Crystal; Symmetry; Functional; Result
NaAg2RhCl8; P-1; hybrid DFT (HSE06); computed smallest direct band-gap energy E_g,dir 1.49 eV
ordered CsNa₀.₅Li₀.₅Se; No. 72; hybrid DFT (HSE06); "computed smallest direct band-gap energy E_g,dir 3.38 eV; computed band gap with SOC 3.14 eV; computed spin-orbit-corrected direct band-gap energy 3.25 eV"